Calculated properties

formula & symmetry & method & near-Fermi-level density of states (DOS, window half-width ≈ 0.4 eV) [states/eV per atom] & Γ-point frequency of the computational cell's topmost phonon branch [cm^-1] & formation energy referenced to the Pmm2 phases of La$_4$Au$_3$Ge and La$_4$Cu$_3$Ge [meV per atom] \\
\hline
La$_4$Cu$_2$AuGe & Pmm2, no. 25 & DFT (PBEsol) & 1.063 & 169.1 & 2.125 \\